| Crystal | Symmetry | Case | Theory | Remark | Result | experimental value |
|---|---|---|---|---|---|---|
| MgCdZnO3 | P3m1 | (11-20) face, 10.1 Å thick layer | GGA-PBE | - | mean distance to the nearest neighbour 1.987 Å; distance between the film's outermost nuclei 9.047 Å; shortest distance between two atoms 1.881 Å | - |
| TlTaS3 | Pnma | (010) surface, 5.3 Å film | GGA-PBE | - | electron affinity 4.9 eV | - |
| r-BN | - | 2D sheet, 1L | LDA | - | ionization potential 6.1 eV | - |
| B2NP | R3m | neutral H interstitial, 28-atom cell, from the pure elements | LDA | - | formation energy 0.5 eV | - |
| Hf2TiSe6 | C2/m | 2D sheet, 1L | MACE-MPA-0 (machine-learned potential) | doubtful: it includes the strain energy of another functional's geometry | formation energy -1.3 eV/atom | - |
| L12 Ni3Pd | - | (111) face, 8.4 Å thick layer | LDA | - | magnetic moment 0.6 μB/atom | - |
| Ga2Al3Sb5 | C2 | (100) face, 14.5 Å thick layer | GGA-PBE | - | calculated smallest direct gap 0.445 eV | - |
| Hf6Al2CN | C2/m | - | GGA-PBEsol | - | longitudinal speed of sound in a polycrystal 5.056 km/s; transverse speed of sound in a polycrystal 3.004 km/s; elastic Debye temperature 387.8 K | - |
| BaNa2S2 | P-3m1 | (11-20) surface, 9.1 Å film | HSE06@PBE | - | ionization potential 5.1 eV | - |
| TiSi3O8 | C2/m | neutral O vacancy (site 3 of 3), 36-atom cell | GGA-PBE | - | mean outward shift of the defect site's first shell of neighbours 0.133 Å; largest shift of a host atom 0.181 Å | - |
| Sn3Ge5Si4C4 | Cm | - | PET-OMat-S (machine-learned potential) | - | highest zone-centre vibration of the computed cell 841.5 cm⁻¹; energy of mixing from Ge2SiC and Sn2SiC in the Pmn21 structure -12.18 meV/atom | - |
| TiNbO4 | I-4m2 | (100) face, 7.8 Å thick layer | LDA | - | density of states within about 0.2 eV of the Fermi level 0.199 states/eV per atom | - |
| GeSiO4 | P21 | N substituting for O (site 1 of 4), 1 in 16 | GGA-PBEsol | - | net spin moment of the cell 1 μB; largest spin moment on one atom 0.296 μB | - |
| Mn2PdNi | P4/mmm | - | PET-OMat-S (machine-learned potential) | - | bulk modulus 132 GPa | - |
| WMo3S6Se2 | P3m1 | neutral vacancy on the sulfur sublattice (site 5 of 6), supercell of 36 atoms | PBE+D3(BJ) | - | mean outward shift of the defect site's first shell of neighbours 0.002 Å; largest shift of a host atom 0.074 Å | - |
| Mg2HgZnTe4 | R3m | - | GGA-PBE | - | formation energy -0.6 eV/atom | - |
| Sb2Se2Te | - | antimony-site silicon (next to 6 Se) in a sheet, 25% Si-doped, at an in-plane biaxial strain of -1.6% | PW91 | doubtful | work function 4.8 eV | - |
| WCu5 | P6322 | (10-10) face, 3.9 Å thick layer | revPBE | doubtful: it includes the strain energy of another functional's geometry | surface energy 1.9 J/m2 | - |
| Cu2MnSn | Ama2 | (100) face, 6.4 Å thick layer | GGA-PBEsol | not the ground state | mean distance to the nearest neighbour 2.621 Å; distance between the film's outermost nuclei 4.725 Å; shortest distance between two atoms 2.562 Å | - |
| WVN2 | P63/mmc | - | GGA-PBEsol | - | density of states within about 0.4 eV of the Fermi level 0.297 states/eV per atom | - |
| Ga4TeSe3 | P2/m | 2D sheet, 1L | PBE+D3(BJ) | - | cleavage energy 0.3 J/m2 | - |
| LaPd2Al2 | P4/nmm | (100) surface, 4.4 Å film | PET-OMAD-S (machine-learned potential) | - | surface energy 1.1 J/m2 | - |
| GaAlN2 | Cm | neutral vacancy on the gallium sublattice (site 1 of 3), supercell size: 36 atoms, reference: pure elements | r2SCAN+D3(BJ)-ATM | doubtful: it includes the strain energy of another functional's geometry | formation energy 7.7 eV | - |
| zinc-blende InP | F-43m | (110) face, 12.6 Å thick layer | HSE06@PBE | - | calculated smallest direct gap 1.601 eV | bulk InP (cubic (-43m), F-43m): band gap 1.35 eV |
| Fe3PdPt3Ni5 | Pmmm | - | TPSS | - | density of states within about 0.4 eV of the Fermi level 0.874 states/eV per atom; spin polarisation near the Fermi level -50.86 %; largest spin moment on one atom 3.081 μB | - |
| beta-Si3N4 | - | neutral vacancy on the nitrogen sublattice (site 2 of 2), supercell of 42 atoms | GGA-PBE | - | net spin moment of the cell 1 μB; largest spin moment on one atom 0.050 μB | - |
| TiMoCo2Si2 | Pmn21 | (100) surface, 3.6 Å film | revPBE | doubtful: it includes the strain energy of another functional's geometry | surface energy 2.6 J/m2 | - |
| Hf2S3O | P21 | (001) face, 19.7 Å thick layer | HSE06@PBE | - | calculated smallest direct gap 2.700 eV | - |
| LiAg3 | P63/mmc | - | r²SCAN | - | volume 17 Å³/atom | - |
| AuIn2 | P4/nmm | (100) surface, 3.5 Å film | GGA-PBE | - | mean distance to the nearest neighbour 2.765 Å; distance between the film's outermost nuclei 3.898 Å; shortest distance between two atoms 2.743 Å | - |
| NbWMo2Se8 | Pmm2 | - | r2SCAN+D3(BJ) | - | density of states within about 0.4 eV of the Fermi level 0.255 states/eV per atom | - |
| YScO3 | P21/m | (010) surface, 7.5 Å film | r²SCAN | - | mean distance to the nearest neighbour 2.069 Å; distance between the film's outermost nuclei 5.853 Å; shortest distance between two atoms 1.952 Å | - |